DFT results

We ran r2SCAN+rVV10 on an isolated slab with 6 metal-atom layers built from bulk P42/nmc HfO2 in the (110) orientation (reference cell for hkl: 3.6 × 3.6 × 5.2 Å, adsorbate loading per face: 1 HCl per 26 Å²) (remark: not checked against measurements; the film left that phase as it relaxed, and what it became depends on the search) and found that its surface excess energy per unit area relative to the parent crystal and gaseous HCl at 0 K, averaged over both sides is 0.321 J/m2 and its E − E_ref (ref.: bulk monoclinic P21/c with isolated HCl at 0 K) is 214.5 meV per cation.
We ran r2SCAN on r2SCAN+rVV10 geometries on an unsupported 5-cation-layer (111) slab cleaved from ferroelectric o-Hf0.5Zr0.5O2 (Pca21) (polar c axis, alternating Hf/Zr planes, 2 × (O → NH) per 45 Å² surface cell on each side) (remark: not checked against measurements; includes the effect of the field from its faces' net charge) and found that its surface excess energy per unit area, averaged over the top and bottom surfaces and referenced to the crystal and free NH3 and H2O at 0 K is 2.123 J/m2, its E − E_ref (ref.: bulk monoclinic P21/c with isolated NH3 and H2O at 0 K) is 656.1 meV per cation and its energy of reaction of the bare film with NH3 to release H2O, per O replaced by NH (exothermic if negative) is 1.005 eV.
We ran HSE06 on r2SCAN+rVV10 geometries on an isolated slab with 2 metal-atom layers built from bulk P42/nmc ZrO2 in the (110) orientation (indices referred to a 3.6 × 3.6 × 5.2 Å cell, in-plane lattice parameters optimized, as-cut areas used, clean surfaces, symmetry-constrained) (remark: not checked against measurements; the film left that phase as it relaxed, and what it became depends on the search) and found that its surface excess energy per unit area relative to the parent crystal, averaged over both sides is 2.225 J/m2, its excess energy over the monoclinic bulk crystal (space group P21/c) is 1932.2 meV per cation and its magnitude of the vacuum potential step across the slab is 0.00 eV.